Computed values

formula	system	theory	remark	result
wet-chemical oxidation of the Ge-Ge bond in a GeH2(GeH3)-GeH3 cluster representing germanium by aqueous PAA (peracetic acid)	extra explicit H2O: 3, etchant: 1 mol/L, mechanism: one-step oxidation	ωB97M-V/C-PCM//B3LYP-D4	this method missed its lab check; probably too high, as this functional overestimates saddles with a long O-O bond	transition-state Gibbs free energy relative to separated reactants, formation of 2 Ge-O bonds with Ge-Ge and O-O cleavage and H transfer at 25 °C 161.0 kJ/mol
NiCl2* → NiCl* + Cl* on Ni/Si-terminated NiSi(111) with 6.9 Cl per nm² already adsorbed	surface cell area 1.16 nm²	r²SCAN+rVV10//rev-vdW-DF2	the same calculation in rev-vdW-DF2 missed its lab check on clean surfaces' barriers; the layer rearranges into a higher form than its reference, and a lower one may exist; the saddle has no imaginary mode on a rigid slab	intrinsic activation energy of the surface step, from the adsorbed reactant 0.59 eV; transition-state energy relative to the separately adsorbed products 1.03 eV
iPrOH adsorbed on bare β-Si3N4(0001)	molecular adsorption, coverage 0.67 nm⁻²	r²SCAN+rVV10	the surface is metastable, as it has a lower form; at best metastable, as a reacted form is lower in r2SCAN+rVV10	total Bader charge summed over the adsorbate atoms, net of nuclear charge 0.01 e; adsorption-induced vacuum level shift -0.19 eV
Zr monomer on W(110)	-	PBEsol	the same calculation in r2SCAN+rVV10 missed its lab check on metal adatoms	adatom binding energy relative to the free atom (negative = bound) -7.018 eV
V_O with 2 added H near the a-HfO2/a-SiO2 interface	z = 2.0 Å into amorphous HfO2, with z = 0 at interface 1	HSE06	one site in one model; the defect moves or rebonds away from this site; a lower structure may be missing; not checked against measurements	passivation energy gain relative to 2 free H atoms (positive = bound), for charge +2 both with and without the added atoms 4.62 eV; Eb relative to 2 free H atoms (positive if bound), EF at midgap of a-HfO2 4.62 eV
gallium zinc oxide (amorphous, 1 Ga per 2 Zn)	O atom (neighbours Ga at 1.85 Å (which has 4 O), Ga at 1.91 Å (3 O), Zn at 1.94 Å (4 O); 3.21 Å from the defect) at an O vacancy (charge 0; the missing O was bonded to 3 Ga; nearest metals Ga at 1.4 Å, Ga at 1.7 Å, Ga at 2.4 Å, Zn at 3.4 Å and Zn at 3.7 Å), 1 eV broadening, energies calibrated against the measured ZnO peak	LAK with a full core hole on r²SCAN geometries	not checked against measurements; a learned potential made the glass; includes a lasting rearrangement of the glass	X-ray absorption cross-section σ at O K-edge peak 1 of 2 1.03 Mb; O K-edge XAS intensity at the top of peak 2 of 2 (as a cross section) 0.99 Mb
single Pt atom adsorbed on clean NiAl(110)	-	r²SCAN+rVV10	-	shortest distance to an Al atom at the transition state of the lowest-barrier hop 2.30 Å; zTS − z_top(clean) for the lowest-barrier hop 1.65 Å; net atomic charge from Bader analysis at the saddle of the easiest hop -1.09 e; absolute value of the Hirshfeld-projected spin moment on the adatom, easiest-hop TS 0.00 μ_B
gallium zinc oxide (amorphous, 1 Ga per 5 Zn)	Ga atom (bonded to 4 O; 3.08 Å from the defect) at an O vacancy (charge +2; the missing O was bonded to 1 Ga and 3 Zn; nearest metals Zn at 2.2 Å, Zn at 2.4 Å, Zn at 2.8 Å, Ga at 2.9 Å and Ga at 3.1 Å)	r2SCAN	such values missed their lab check; a learned potential made the glass; includes a lasting rearrangement of the glass	⁷¹Ga quadrupole coupling constant (C_Q) 22.6 MHz; EFG tensor asymmetry 0.07
(111) facet of Y2O3 in the bixbyite structure, hydroxylated to 3.1 bridging OH per nm²	C atom (in C3H9Si; bonded to 3 H and Si; C-Si 1.87 Å; one of 2 alike) of reacted SiMe3Cl (split into C3H9Si (on O) and Cl (on Y)), surface coverage 0.52 nm⁻²	HSE06 ΔSCF on r²SCAN+rVV10 geometries	its lab check passed, but had no case like this; other products may be lower	C 1s core ionization energy (relative to the vacuum level of the surface with no adsorbate, calibrated using one experimental peak) 288.23 eV
amorphous InGaZnO_x (In/Ga/Zn molar ratio 2/1/2)	metal with a share of the trapped electrons at interstitial H (charge -1; with two electrons trapped on metals)	HSE06 on r²SCAN geometries	such values missed their lab check, which had only other elements; a learned potential made the glass; most sites may ionize in a larger cell; some sites aren't minima in HSE06; most sites include a lasting rearrangement of the glass; most sites are probably less stable than at charge +1	mean absolute ¹¹⁵In NQCC (C_Q) for 34 sites occupied by In 289 MHz; ¹¹⁵In quadrupole coupling e²qQ/h (C_Q), smallest magnitude among 34 sites occupied by In 111 MHz; unsigned quadrupolar coupling C_Q of the ¹¹⁵In nucleus, greatest value among 34 sites where the species is In 452 MHz; site-to-site variation in the absolute ¹¹⁵In quadrupole coupling constant C_Q (1σ, 34 indium sites) 85 MHz; average absolute ¹¹⁵In quadrupole coupling constant C_Q for the 8 sites where In is bonded to 3 O 360 MHz; average absolute ¹¹⁵In quadrupole coupling constant C_Q for the 16 sites where In is bonded to 4 O 265 MHz
clean hexagonal La2O3(0001) slab	ordered monolayer of the sulfonic acid C12H26O3S (R-SO3H → RSO3* + H*, R = dodecyl, H* on a surface anion), molecular coverage 2.99 nm⁻², 2 per periodic cell	optB88-vdW on rev-vdW-DF2 geometries	this kind of calculation missed its lab check; such changes were mostly too negative; includes a rearrangement of the surface	vacuum level shift ΔE_vac on coating, excluding band bending -0.68 eV
Rh(hfac)(CO)2 adsorbed on Rh(111) precovered with 2.5 I per nm²	1.57 nm² cell, hfac: hexafluoroacetylacetonate	rev-vdW-DF2	-	longest carbon-carbon bond length in the adsorbate 1.54 Å; maximum C-F bond length within the adsorbate 1.36 Å